DFT results

r²SCAN+rVV10 predicts that the (001) Co4GaSe8 surface (F-43m, no. 216) (15.0 Å thick film) has a density of states N(E) averaged over approximately EF ± 0.2 eV of 0.427 states/eV per atom.
DFT-PBEsol gives the (110) MnAl surface (Pm-3m, no. 221) (18.5 Å thick film) a calculated energy band gap of 0.00 eV.
DFT-r2SCAN predicts that the (110) LaY3Ag2 surface (P4/mmm, no. 123) (5.1 Å thick film) has a work function of 3.05 eV.
DFT-PBEsol predicts that Hf5Mn4Ru (P4/mmm) has a density of states N(E) averaged over approximately EF ± 0.2 eV of 1.011 states/eV per atom, a spin polarization near EF of -57.44 %, a Hill-averaged shear modulus GH of 74.88 GPa, an isotropic Young's modulus in the Voigt–Reuss–Hill (VRH) scheme of 196.8 GPa, an elastic modulus C11 of 315.2 GPa and an elastic modulus C12 of 104.5 GPa.